Computed values

Task: estimate the RPBE ΔSCF on r²SCAN+rVV10 geometries result for a surface Ta atom (bonded to 5 N, and to N of the adsorbate; 0.5 Å below the adsorbate-free surface's top heavy atom; one of 2 alike) beside intact adsorbed NH2 on distorted, bare (100) slab of cubic TaN (at a coverage of 0.65/nm²) (remark: its lab check passed, but had no case like this; the thin slab distorts; the surface is metastable, as it has a lower form; the slab is probably too thin, so it may be 0.4 eV off).
Answer: core-level Ta 4f7/2 binding-energy shift (relative to the substrate's own line) -0.28 eV